DFT results

- wurtzite gallium nitride [P6₃mc], Fe-O pair (Fe_Ga–O_N), charge +1, spin 5/2, about Cs symmetry, nucleus: Fe with 3 N at 1.94 Å and 1 O at 2.03 Å, part of the defect and with the most spin: PBEsol on HSE06 geometries (remark: transition-metal guests' couplings missed their lab check; the orbital term is left out, and may be large) ⁵⁷Fe Fermi contact coupling -9.45 MHz, anisotropic ⁵⁷Fe hyperfine coupling constant b (A∥ = a + 2b) -0.06 MHz
- β-Ga2O3 [C2/m], Fe on Ga's site next to S on O's site, charge 0, spin 5/2, on the O site with 3 Ga at a mean 1.91 Å and the Ga site with 6 O at a mean 2.00 Å, about C1 symmetry, nucleus: Fe with 5 O at 1.94 to 2.15 Å and 1 S at 2.31 Å, part of the defect and with the most spin: PBEsol on HSE06 geometries (remark: transition-metal guests' couplings missed their lab check; the orbital term is left out, and may be large) ⁵⁷Fe Fermi contact coupling -15.5 MHz, anisotropic ⁵⁷Fe hyperfine coupling constant b (A∥ = a + 2b) -0.44 MHz
- A-lanthanum oxide, Fe replacing La, charge +1, spin 3, about Cs symmetry, nucleus: Fe with 4 O at 1.90 to 1.92 Å, part of the defect and with the most spin: r2SCAN on HSE06 geometries (remark: transition-metal guests' couplings missed their lab check; the orbital term is left out, and may be large) ⁵⁷Fe Fermi contact coupling -9.95 MHz, anisotropic ⁵⁷Fe hyperfine coupling constant b (A∥ = a + 2b) -0.01 MHz